monoclinic hafnium dioxide, defect pair of Lu replacing Hf and Lu replacing Hf (Lu_Hf–Lu_Hf), net spin 1 μB at charge +1 and 0 μB at charge 0 by HISS (remark: such values missed their lab check) -> effective phonon energy (charge +1, along the +1/0 configuration coordinate) 26 meV, relaxation energy (charge 0, from the geometry of charge +1) 1.47 eV, Huang Rhys factor (charge 0, from the geometry of charge +1) 46, effective phonon energy (charge 0, along the +1/0 configuration coordinate) 28 meV, emission width at 0 K (electron capture at charge +1) 0.55 eV
clean bixbyite In₂O₃(111) surface, surface O atom (bonded to 3 In, and to C of the adsorbate; 0.1 Å above the adsorbate-free surface's top heavy atom) beside intact adsorbed acetylacetone (enol), coverage 0.56 per nm² by r2SCAN on r2SCAN+rVV10 geometries (remark: at best metastable, as a reacted form is lower) -> Bader charge of O (ground state) -1.22 e, Bader charge of O (with the core hole, counting its charge) -0.76 e
gaseous GeH3(NCO), name: (isocyanato)germane by binary-encounter-Bethe (BEB) theory on G0W0 levels//ωB97X-D3(BJ) (remark: not checked against measurements) -> electron-impact ionization rate coefficient (Maxwellian electrons, kT = 2 eV) 1.3e-16 m³/s, electron-impact ionization rate coefficient (Maxwellian electrons, kT = 3 eV) 1.3e-15 m³/s, electron-impact ionization rate coefficient (Maxwellian electrons, kT = 5 eV) 9.8e-15 m³/s, electron-impact ionization rate coefficient (Maxwellian electrons, kT = 10 eV) 5.7e-14 m³/s
Ru(10-10) at a terrace loading of 1.1 Br/nm², etch step *RuBr + *Br → RuBr2(g) (the Ru is an adatom, and takes Br from the terrace), 0.92 nm² cell by rev-vdW-DF2//r2SCAN+rVV10 (remark: not checked against measurements; a structure isn't fully relaxed; its electronic state is in doubt; r2SCAN+rVV10's magnetism here may be an artefact; the open-shell product is less sure) -> desorption energy of the gaseous product 6.73 eV
otherwise clean Si0.25Ge0.75(001)-2×1, band of the bend of SiH bonded to three Ge (2 modes per cell) at the reacting site before the step H* + H* → H2(g) (at neighbouring atoms of two dimers in one row (Si-H and Si-H)), 2.5 nm² cell by r2SCAN+rVV10 -> harmonic wavenumber (intensity-weighted mean) 608 cm-1, harmonic wavenumber with D in place of H 446 cm-1
EtSH adsorbed on GaN(10-10), with one F on each top Ga and one H on each top N, coverage 1.01 per nm², intact by HSE06-D3//r2SCAN+rVV10 (remark: not checked against measurements) -> adsorption energy (negative if bound) -0.76 eV
amorphous In-Ga-Zn oxide (In:Ga:Zn = 3:1:1), O atom (bonded to 2 In and 2 Ga; 3.38 Å from the defect) at an O vacancy (charge +2; the missing O was bonded to 2 In and 1 Ga; nearest metals Ga at 1.7 Å, In at 2.1 Å, In at 2.3 Å, In at 3.2 Å and Ga at 3.3 Å) by r2SCAN (remark: not checked against measurements; a learned potential made the glass; without the cell's charged background, about 0.2 eV higher per unit of positive charge; with the core hole its sign may differ) -> initial-state O 1s binding-energy shift (relative to its element's mean in the defect-free film) 0.19 eV, initial-state O 1s binding-energy shift (relative to the same atom without the defect) -0.07 eV
hydroxylated (0001) surface of α-Al₂O₃ with a bridging OH density of 15.3 nm⁻², Ta atom (in Br5Ta; bonded to 5 Br, and to O of the surface) of reacted TaBr5 (turned into Br5HOTa (with OH from the slab, with no bond to the surface)), coverage 0.73 per nm² by HSE06 ΔSCF on r2SCAN+rVV10 geometries (remark: its lab check passed, but had no case like this; its calibration, in a metal, may not carry over; other products may be lower; less sure, as electrons probably drifted into a level that the hole pulls down; less sure for a transition metal in a compound) -> core-level Ta 4f7/2 binding energy (from the vacuum level of the adsorbate-free surface, calibrated to one measured line) 30.67 eV
amorphous oxide with a metal composition of In:Ga:Zn = 1:4:1, O atom (bonded to 3 Ga; 3.00 Å from the defect) at an O vacancy (charge +2; the missing O was bonded to 2 In and 1 Ga; nearest metals In at 2.3 Å, Ga at 2.7 Å, In at 2.8 Å, Ga at 3.1 Å and Ga at 3.3 Å) by HSE06 on r2SCAN geometries (remark: such values missed their lab check; a learned potential made the glass) -> quadrupole coupling C_Q of ¹⁷O 6.32 MHz
Pd2Si (P-62m), Cr migration by the vacancy mechanism, on Pd's site, paired with a vacancy of Pd by r2SCAN -> Bader charge of Cr (at the transition state) 0.92 e, magnetic moment of Cr (at the transition state) 3.63 μB, relaxation volume (at the transition state) 5.1 Å³, shortest Cr-Si distance (at the transition state) 2.63 Å, shortest Cr-Pd distance (at the transition state) 2.79 Å
interstitial O near the interface of amorphous La2O3 on amorphous SiO2, 3.2 Å into the amorphous La2O3 from interface 1, bonded to 4 La + 1 O at charge +2, bonded to 4 La at charge -2, Fermi level at the VBM of amorphous La2O3, against O2 molecules by HSE06 (remark: one site in one model; includes a wider rearrangement of the stack; its depth differs with its charge; not checked against measurements) -> formation energy (charge -1) 2.11 eV
gold at the [1-10] tilt Σ3 (111) symmetric coincidence-site-lattice grain boundary in BCC Mo, one solute atom per 0.69 nm² by r2SCAN (remark: this method missed its lab check) -> segregation energy from a substitutional site in bulk Mo (negative if bound) (most stable site) -1.55 eV
a single Ru adatom on monolayer WSe2 under 1.5% of biaxial tension by r2SCAN+rVV10 (remark: this method missed its lab check on barriers) -> hopping diffusion barrier in the easiest direction 1.019 eV
a layer of atomic F on the Si-terminated tetragonal WSi2(112) surface, 9.7 F atoms/nm² by rev-vdW-DF2 (remark: this method missed its lab check on pure metals; metastable, as a structure with another adatom moved lies lower) -> mean adsorption energy per F atom (F taken from gaseous HF minus ½ H2, negative if exothermic) -1.28 eV
the aqueous cleavage of the Si-N bond of Si(NH2)2(OH)-NHSiH3 (a cluster model of silicon nitride) by F⁻, no further explicit waters, etchant at 1 mol/L, associative path by LC-ωPBE-D3(BJ)/SMD//B3LYP-D4 (remark: this method missed its lab check; the change with temperature is unreliable; with so few waters the barrier may be far off; ωB97M-V's Si-N barriers are far below those from measured etch rates) -> log10 of the Eyring rate per bond in s⁻¹ (80 °C, 1 mol/L of etchant) 0.5
amorphous In-Ga-Zn oxide (In:Ga:Zn = 4:1:1), Ga atom (bonded to 4 O; 2.58 Å from the defect) at interstitial H (charge +1; as a hydroxyl; nearest metals Zn at 2.4 Å, Zn at 2.5 Å, In at 2.6 Å, Ga at 2.6 Å and Ga at 2.8 Å) by LAK on r2SCAN geometries (remark: such values missed their lab check; a learned potential made the glass; the sign means little, as η is near 1) -> quadrupole coupling C_Q of ⁷¹Ga 18.1 MHz
reaction Ti(N(CH3)2)3(Cp)* → Ti(N(CH3)2)2(Cp)* + N(CH3)2* on Si/Ti-terminated C54-TiSi2(131) (axes a < b < c) by rev-vdW-DF2 (remark: this method missed its lab check) -> energy of the transition state relative to the gas-phase reactant -1.13 eV
Hf diffusion along the Σ5 (210)[001] symmetric tilt grain boundary in fcc Ir by PBEsol (remark: the same calculation in r2SCAN missed its lab check) -> migration barrier of the pair of substitutional Hf and a vacancy on Ir sites (along [001]) 2.67 eV, migration barrier of the pair of substitutional Hf and a vacancy on Ir sites (along [1-20]) 3.25 eV, migration barrier of the Hf interstitial or interstitialcy (along [001]) 2.61 eV
β-Si3N4(0001) with 6.0 F and 6.0 NH per nm², Al atom (bonded to 3 C, and to F of the surface) of intact adsorbed AlMe3, coverage 0.67 per nm² by r2SCAN on r2SCAN+rVV10 geometries (remark: at best metastable, as a reacted form is lower) -> Bader charge of Al (ground state) 2.30 e, Bader charge of Al (with the core hole, counting its charge) 2.39 e, adsorbate's gain of Bader electrons with the core hole (which overstates the charge transfer) 0.08
amorphous In-Ga-Zn oxide (In:Ga:Zn = 1:3:2), Zn atom (bonded to 3 O and 1 H; to 4 O without the defect; 1.75 Å from the defect) at an O vacancy holding two H (charge 0; as two H on metals; the missing O was bonded to 1 Ga and 3 Zn; nearest metals Zn at 1.7 Å, Zn at 2.0 Å, Ga at 2.3 Å, Zn at 2.9 Å and Ga at 3.2 Å) by r2SCAN (remark: such values missed their lab check; a learned potential made the glass) -> quadrupole coupling C_Q of ⁶⁷Zn -13.9 MHz, field-gradient asymmetry η 0.72
dissociation of adsorbed SiH₃N(CH₃)₂ into adsorbed SiH₂N(CH₃)₂ and adsorbed H on the Si-terminated (011) surface of PtSi (b < a < c setting) precovered with 6.3 Cl per nm², 1.58 nm² cell by optB88-vdW//rev-vdW-DF2 (remark: the same calculation in rev-vdW-DF2 missed its lab check on clean surfaces' barriers; it binds differently on the clean surface) -> energy of the transition state less that on the clean surface, both relative to the gas 1.51 eV
Ga-Zn-O in the amorphous phase (Ga:Zn at. ratio 5:1), O atom (bonded to 3 Ga; 2.12 Å from the defect) at an O vacancy (charge +2; the missing O was bonded to 2 Ga and 2 Zn; nearest metals Ga at 2.2 Å, Ga at 2.4 Å, Zn at 2.5 Å, Zn at 2.8 Å and Ga at 3.4 Å) by HSE06 on r2SCAN geometries (remark: such values missed their lab check; a learned potential made the glass) -> quadrupole coupling C_Q of ¹⁷O 6.00 MHz
a-InGaZnO₄ (cooling rate 270 K/ps), O atom (of a hydroxyl; neighbours Ga at 1.93 Å (which has 4 O), Zn at 2.00 Å (4 O), Ga at 2.29 Å (5 O); H at 0.968 Å; 0.97 Å from the defect) at interstitial H (charge +1; as a hydroxyl; nearest metals Ga at 2.5 Å, Zn at 2.5 Å, Ga at 2.7 Å, Ga at 3.4 Å and In at 3.4 Å), 1 eV broadening, energy scale calibrated to ZnO's measured peak by r2SCAN with a full core hole (remark: such values missed their lab check; a learned potential made the glass) -> onset of the O K-edge absorption (where the cross-section reaches 0.25 Mb) 533.85 eV, centroid of the O K-edge absorption (over 528 to 548 eV) 539.47 eV, peak energy of the O K-edge absorption (1st of 3 peaks) 537.0 eV, peak energy of the O K-edge absorption (2nd of 3 peaks) 541.7 eV, peak energy of the O K-edge absorption (3rd of 3 peaks) 545.9 eV
the reaction Sc(CH3NCH2)(N(CH3)2)* → Sc(N(CH3)2)* + CH3NCH2* on Sc/Si-terminated ScSi(010) (axes c < a < b) by harmonic transition-state theory on r2SCAN+rVV10//rev-vdW-DF2 (remark: the same calculation in rev-vdW-DF2 missed its lab check on barriers) -> log10 of the forward rate constant in s⁻¹ (200 °C) -10.5, log10 of the forward rate constant in s⁻¹ (300 °C) -6.3, log10 of the forward rate constant in s⁻¹ (400 °C) -3.4, log10 of the backward rate constant in s⁻¹ (300 °C, per site at unit coverages) 8.7
initially bare ZrN(100), after adsorbing 9.5 I per nm², removal of one surface atom as ZrI(g), 0.84 nm² cell by RPBE//r2SCAN+rVV10 (remark: not checked against measurements; an upper bound) -> removal energy (at the easiest site found, with any ligands taken from the surface) 5.13 eV
Si monovacancy near the interface between Si₃N₄ and Si(111), 7.0 Å into the Si from interface 1, at a site bonded to 4 Si by HISS (remark: one site in one model; the same calculation in HSE06 missed its lab check) -> effective correlation energy U (charge +1) 0.13 eV, effective correlation energy U (charge 0) 0.78 eV
rhodium monosilicide (Pnma), V_Rh–Br complex, Br next to 6 Si and 1 Rh by r2SCAN (remark: rough, from a coarse k-mesh) -> relaxation volume 13.7 Å³
Se vacancy with added 2 H near the interface of amorphous Al2O3 on monolayer WSe2, 1.6 Å into the monolayer WSe2 from interface 1 by HSE06+D3(BJ) (remark: one site in one model) -> net spin moment (charge state +1) 1 μB, largest Hirshfeld spin of one atom, on W (charge state +1) 0.72 μB
zinc-blende Si₀.₅Ge₀.₅, Ta replacing Si (Ta_Si), an ordered alloy, charge -1, spin 1, about Td symmetry, nucleus: Si with 4 Ge at 2.39 to 2.40 Å, 3.96 Å from the atom with the most spin, mean of 12 alike by HSE06 (remark: the isotropic part lacks core polarization) -> isotropic ²⁹Si hyperfine coupling a -25.9 MHz, axial ²⁹Si hyperfine coupling b (A∥ = a + 2b) -0.75 MHz
reaction Al(C2H5)2(EtCp)* → Al(C2H5)2* + (EtCp)* on Al-terminated NiAl(100) by harmonic transition-state theory on r2SCAN+rVV10//rev-vdW-DF2 (remark: the same calculation in rev-vdW-DF2 missed its lab check on barriers; an adsorbate's ring lies on the surface, and has nearly left its metal) -> log10 of the forward rate constant in s⁻¹ (200 °C) 6.9, log10 of the forward rate constant in s⁻¹ (300 °C) 8.1, log10 of the forward rate constant in s⁻¹ (400 °C) 8.9
ZB indium(III) phosphide, defect pair of the P vacancy and the H interstitial (V_P–Hᵢ), charge +1, spin 1/2, about Cs symmetry, nucleus: P with 4 In at 2.55 to 2.56 Å, 6.46 Å from the atom with the most spin, mean of 2 alike by PBEsol on HSE06 geometries (remark: this charge is never the stable one) -> net spin on the atom (in its Voronoi cell) 0.018 electrons
In-Ga-O in the amorphous phase (In:Ga at. ratio 2:1), Ga atom (bonded to 4 O; 2.54 Å from the defect) at interstitial H (charge -1; as H on metal; nearest metals In at 1.8 Å, In at 2.3 Å, Ga at 2.5 Å, In at 3.2 Å and Ga at 3.5 Å) by LAK on r2SCAN geometries (remark: such values missed their lab check; a learned potential made the glass; usually not the lowest form at this charge) -> quadrupole coupling C_Q of ⁷¹Ga 18.8 MHz